First-principles data

1. alpha-BeCl2 in Ibam, +2% biaxial strain in the (100) plane: LDA average electron effective mass 0.59 mₑ
2. Sc2GaAlO6 in P-6m2, -3% biaxial strain in the (0001) plane: LDA average electron effective mass 0.61 mₑ
3. Cd$_3$ZnSe$_4$ in Cm, #8, +2% (010) biaxial strain, out-of-plane dimension fixed: GLLB-SC average electron effective mass 0.10 mₑ
4. MnCl$_2$, two-dimensional structure, cell parameters taken from MgCl$_2$: WC average electron effective mass 1.30 mₑ
5. InScO$_3$ in P3m1, #156: vdW-DF-cx average electron effective mass 0.34 mₑ
6. YSc$_4$GaN$_6$ in C2, #5, cell parameters taken from YSc$_4$InN$_6$: r2SCAN (remark: doubtful) average electron effective mass 0.34 mₑ
7. Ba$_2$ZrTiO$_6$ in P4/mmm, #123: PBEsol (remark: doubtful) average electron effective mass 0.67 mₑ
8. InGaAs$_2$ in P$\bar{4}$m2, #115, cell parameters taken from InGaP$_2$: r2SCAN average electron effective mass 0.07 mₑ
9. GeF$_2$ in Pnma, #62, under biaxial strain of +0.75% in the (001) plane: LDA average electron effective mass 1.04 mₑ
10. AuSbV$_2$O$_7$ in C2, #5, under biaxial strain of +3% in the (001) plane: PBEsol average electron effective mass 1.94 mₑ
11. Zn5S4Se in I-4m2, +1.2% biaxial strain in the (001) plane: PBEsol average electron effective mass 0.15 mₑ
12. TaNbO$_5$ in Pm, #6, under biaxial strain of +1% in the (001) plane: PBEsol (remark: doubtful) average electron effective mass 0.43 mₑ
13. YScAl$_2$N$_4$ in Pmm2, #25, under biaxial strain of -1.5% in the (100) plane: PBEsol average electron effective mass 0.34 mₑ
14. wurtz-stannite Li$_2$CdSnS$_4$, under biaxial strain of +3.6% in the (001) plane: PBEsol average electron effective mass 0.24 mₑ
15. CsSnClI$_2$ in Pmmm, #47: PBE+D3(BJ) average electron effective mass 0.79 mₑ
16. YLuTa2O8 in C2: PBEsol (remark: doubtful) average electron effective mass 1.43 mₑ
17. GaAlAsP in Cm, +3% uniaxial strain along [100]: LAK average electron effective mass 0.39 mₑ
18. HfSnS$_4$ in P3m1, #156, shear strain of +1.5% between the [1$\bar{1}$00] and [11$\bar{2}$0] directions: rev-vdW-DF2 (remark: doubtful) average electron effective mass 0.56 mₑ
19. Li$_2$TaNbO$_6$ in C2, #5, +3% strain along the [001] axis, no transverse cell relaxation: rSCAN (remark: doubtful) average electron effective mass 4.61 mₑ
20. MgCd$_4$ZnS$_6$ in P3m1, #156, under biaxial strain of -2.4% in the (10$\bar{1}$0) plane: GLLB-SC average electron effective mass 0.21 mₑ
21. Cs2Cd2Cl3Br3 in Pmm2: r2SCAN average electron effective mass 0.23 mₑ
22. NaInS2 in Pna21: PBE+D3 average electron effective mass 0.30 mₑ
23. GeSi$_9$ in R3m, #160: PBEsol average electron effective mass 0.26 mₑ
24. Hf$_3$TiO$_8$ in C222, #21, under biaxial strain of +2% in the (001) plane: LDA+U average electron effective mass 0.94 mₑ